Calculated properties

- Mn substituting for Cu at the (112)[1-10] symmetric tilt grain boundary in θ-CuAl2, 1.21 solute atoms per nm²: RPBE (remark: not checked against measurements; may include another fault beside the boundary; a lower structure may exist) segregation energy from the same sort of site in bulk CuAl2 (negative if bound) at the most stable site -0.46 eV